Calculated properties

1. Sc6InGa (P4/mmm), neutral Sc vacancy (next to 4 In and 8 Sc), 32-atom cell, from the pure elements: DFT (PBEsol) ΔE<sub>f</sub> 1.54 eV
2. Se<sub>4</sub>TeV (P-1, No. 2): DFT-LDA average DOS within approximately ±0.4 eV of the Fermi level 0.426 states/eV per atom
3. CrRh (Cmmm), (100) surface, 11.4 Å film: hybrid DFT (HSE06) average DOS within approximately ±0.2 eV of the Fermi level 0.834 states/eV per atom
4. Pu-Ni-In compound Pu<sub>2</sub>Ni<sub>2</sub>In (P4/mbm, No. 127), (100) face, slab thickness = 14.2 Å: DFT-LDA (remark: not the ground state) WF 3.28 eV
5. Sc-Ir-Pt compound Sc<sub>4</sub>Ir<sub>2</sub>Pt (R-3m, No. 166): DFT (PBEsol) calculated E<sub>gap</sub> 0.00 eV
6. Nb<sub>3</sub>B<sub>4</sub> (niobium boride) (Immm, No. 71), (100) face, slab thickness = 4.7 Å: DFT (PBEsol) WF 4.30 eV [measured: Nb3B4 (Immm): work function = 3.89 eV (298 K)]
7. Co-V compound CoV (Pm-3m, No. 221): rev-vdW-DF2 average DOS within approximately ±0.2 eV of the Fermi level 1.113 states/eV per atom, ⟨v<sub>F</sub>⟩ 2.559 10⁵ m/s, spin polarization around the Fermi energy 67.60 %, largest local spin magnetic moment μ<sub>spin</sub> 1.185 μB
8. ytterbium(II) bromide (YbBr<sub>2</sub>) (Pnnm, No. 58), (110) face, slab thickness = 9.3 Å: hybrid DFT (HSE06) mean nearest-neighbour distance 2.808 Å, film thickness t from the outermost nuclear positions 8.898 Å, shortest interatomic distance d<sub>min</sub> 2.775 Å
9. Sr-Au-Cu compound SrAu<sub>2</sub>Cu (R-3m, No. 166), Ag<sub>Cu</sub> center, substitution level 1/8: r2SCAN+rVV10 average DOS within approximately ±0.4 eV of the Fermi level 0.267 states/eV per atom
10. Cd<sub>3</sub>Mg<sub>2</sub>SeTe<sub>4</sub>(11-20) (R3m, No. 160), slab thickness = 6.8 Å: HSE12 calculated minimum direct band gap 2.785 eV
11. zinc silicate phase II, Sn<sub>Zn</sub> center, substitution level 1/8: DFT (PBEsol) substitutional energy 1.72 eV
12. As<sub>4</sub>SSc<sub>5</sub>(110) (I4/m, No. 87), slab thickness = 12.0 Å: OFR2 (remark: doubtful: it includes the strain energy of another functional's geometry) E<sub>surf</sub> 1.25 J m⁻²